Calculated properties

formula, symmetry, case, method, remark, surface energy [J/m2]
TiPt2Zn2(001), C2/m, d_slab = 13.3 Å, vdW-DF-C09, doubtful: it includes the strain energy of another functional's geometry, 2.02
NbMoO4(100), I-4m2, d_slab = 6.0 Å, PBEsol, -, 1.40
Mg3Rh2Zn4, C2/m, "(100) surface, 4.2 Å film", r²SCAN+SOC, doubtful: it includes the strain energy of another functional's geometry, 1.52
Ta3Mo2(110), I4/mmm, d_slab = 6.8 Å, PBEsol, -, 2.94
Ge3Se2Te, P21/m, "(010) surface, 6.1 Å film", LDA, doubtful: it includes the strain energy of another functional's geometry, 0.51
Heusler ScPd2Pb(110), -, d_slab = 7.0 Å, PBEsol, -, 1.11
RbLi2F3, Immm, "(100) surface, 7.7 Å film", mBEEF, doubtful: it includes the strain energy of another functional's geometry, 0.45
Sc3InGaN5(010), Imm2, d_slab = 4.5 Å, PET-MAD-S 1.6 (machine-learned potential), -, 1.13
Zn2SnO4(110), Cmmm, d_slab = 9.6 Å, SCAN+rVV10, doubtful: it includes the strain energy of another functional's geometry, 0.71
In2Te(0001), P-3m1, d_slab = 5.5 Å, SevenNet-l3i5 (machine-learned potential), -, 0.14
Nb4AlSiC2, P-6m2, "(11-20) surface, 4.7 Å film", HSE06, doubtful: it includes the strain energy of another functional's geometry, 2.62
Sr2Ni3(110), Cmce, d_slab = 4.5 Å, rev-vdW-DF2, doubtful: it includes the strain energy of another functional's geometry, 0.79
RbSr2TaO5, Immm, "(010) surface, 12.5 Å film", MS-PBEl, doubtful: it includes the strain energy of another functional's geometry, 0.93
Ir, R-3m, "(10-11) surface, 11.7 Å film", r²SCAN+SOC, doubtful: it includes the strain energy of another functional's geometry, 2.54
CrB-type ScSi(100), Cmcm, d_slab = 5.9 Å, LDA, doubtful: it includes the strain energy of another functional's geometry, 2.12
SrLaGaO4, I4mm, "(100) surface, 3.8 Å film", SevenNet-l3i5 (machine-learned potential), -, 0.76
In4PAs3(100), Pmn21, d_slab = 4.3 Å, r²SCAN+D3(BJ)-ATM+SOC, doubtful: it includes the strain energy of another functional's geometry, 0.60
Al2PSb(11-20), R3m, d_slab = 10.3 Å, BEEF-vdW, doubtful: it includes the strain energy of another functional's geometry, 0.57
CaPd4Ge2(001), P42/mnm, d_slab = 7.7 Å, PET-OMat-S (machine-learned potential), -, 1.18
Sn4SbP2(11-20), R-3m, d_slab = 10.2 Å, HSE06, doubtful: it includes the strain energy of another functional's geometry, 0.39
PtAu4Ag(010), Cmc21, d_slab = 14.8 Å, PET-OMAD-S (machine-learned potential), "doubtful: the cells may differ in a second way, such as a distortion that only some of them made, so their differences needn't come from the stated change", 1.08
PdAu2In(100), I-4m2, d_slab = 10.3 Å, r²SCAN, -, 1.08
Mn2AgAl3(101), P4/mmm, d_slab = 10.7 Å, r²SCAN, -, 1.50
Ir2PdSi2(100), P4/mbm, d_slab = 14.0 Å, HSEsol+SOC, doubtful: it includes the strain energy of another functional's geometry, 2.52